Calculated properties

| formula | space group | system | theory | remark | result |
|---|---|---|---|---|---|
| InHBr | #12 | (010)-oriented surface, 13.1 Å thick layer | PBEsol | - | height difference between the highest and lowest nuclei in the film 10.73 Å; smallest interatomic separation 0.762 Å |
| Al4GaInAs6 | #6 | neutral Ga on the Al site (site 2 of 4), simulation box of 24 atoms | r2SCAN | - | average outward movement of the atoms coordinating the defect site 0.004 Å; displacement d_max of the most displaced host atom 0.005 Å |
| MoZr4HfN6 | #156 | Ta at the Zr position (site 1 of 4), substituted fraction x = 1/16 | r2SCAN | - | energy of substitution 1.1 eV |
| Co6Mn5Si | #71 | (001)-oriented surface, 17.8 Å thick layer | r2SCAN | - | vacuum work function 4.6 eV |
| Al2NiTi | #63 | (001)-oriented surface, 12.5 Å thick layer | HSE06 | - | vacuum work function 4.0 eV |
| Cd2Mg2SeTe3 | #6 | - | PBEsol | - | hole effective mass (harmonic mean over directions) 0.372 m₀; Hill-averaged shear modulus G_H 12.80 GPa; VRH-averaged elastic modulus E 34.77 GPa; ν (Hill average) 0.359; polycrystalline longitudinal elastic wave velocity v_l 3.482 km s⁻¹; polycrystalline shear wave velocity 1.635 km s⁻¹ |
| TiZrAs2 | #186 | - | LDA | doubtful: it includes the strain energy of another functional's geometry | ΔE_f -1.1 eV/atom |
| ScBiTe3 | #160 | 2D form, 1L | rev-vdW-DF2 | - | cleavage energy 0.4 J/m² |
| Mg2LaPd2 | I4/mmm | (100) surface, 10.3 Å film | r2SCAN | - | average distance from each atom to its closest neighbor 2.751 Å; height difference between the highest and lowest nuclei in the film 8.568 Å; smallest interatomic separation 2.594 Å |
| BiSc4Te3 | #47 | - | PET-OMat-S (machine-learned potential) | - | ΔE_f -1.0 eV/atom |
| SnGe2 | I41/amd | In substituting for Sn, 1 in 10 | HSE06 | - | N(E) within ~0.4 eV of E_F 0.144 states/eV per atom |
| AgH3NBr | #11 | Pb at the Ag position, substituted fraction x = 1/8 | LDA | doubtful: it includes the strain energy of another functional's geometry | energy of substitution 0.5 eV |
| ScLiNa2Cl6 | #146 | neutral Li on the Sc site, simulation box of 40 atoms | DD-RSH-CAM | - | calculated energy gap between occupied and unoccupied states 4.655 eV |
| Mo3W5 | #155 | - | r2SCAN | - | volume 16 Å³ per atom |
| URu2Si2 | I4/mmm | (100) surface, 6.2 Å film | PBEsol | not the ground state | magnetic moment 0.4 μB/atom |
| Ge3Si5 | #121 | N at the Ge position (site 1 of 2), substituted fraction x = 1/12 | LDA | - | calculated energy gap between occupied and unoccupied states 0.000 eV |
| AlZr5Sb3 | #193 | Sn at the Al position, substituted fraction x = 1/4 | MACE-MPA-0 (machine-learned potential) | - | energy of substitution 0.2 eV |
| UO3 | P212121 | H substituting for O (site 1 of 3), 1 in 24 | PBEsol | - | energy of substitution 3.6 eV |
| MnLa4OS6 | #186 | N at the O position, substituted fraction x = 1/4 | HSE06 | not the ground state | calculated width of the largest electronic gap close to E_F 2.859 eV; calculated energy gap between occupied and unoccupied states 0.000 eV; net spin magnetization integrated over the cell 19 μB; largest atomic spin magnetic moment 4.435 μB |
| Pb2SrTe3 | #164 | - | r2SCAN+rVV10 | - | calculated band gap 1.5 eV |
| zinc aluminum telluride | #111 | Ga at the Zn position, substituted fraction x = 1/4 | HISS | doubtful | net spin magnetization integrated over the cell 0.500 μB; largest atomic spin magnetic moment 0.125 μB |
| InSn2 | - | (001) film, about 7 Å thick, with Sb for the outermost Sn | PBEsol+SOC | doubtful | N(E) within ~0.2 eV of E_F 0.754 states/eV per atom |
| ZnPtIrZr | #119 | Nb at the Zr position, substituted fraction x = 1/8 | HSE06 | doubtful: it includes the strain energy of another functional's geometry | energy of substitution 1.0 eV |
| Zr3S2TeSe3 | #1 | - | r2SCAN+D3(BJ) | - | volume 26 Å³ per atom |